Calculated properties

We ran PBEsol on a zirconium dopant on a hafnium site (ZrHf) in Ti3Hf2Si4 in P21/c (1 out of 8) and found that its density of states within about 0.4 eV of the Fermi level is 0.591 states/eV per atom. We ran PBEsol+DMFT on CoTe (cobalt monotelluride) in P4/nmm and found that its largest lasting moment of a d shell in the paramagnet is 0.267 μB and its largest instantaneous moment of a d shell is 1.452 μB.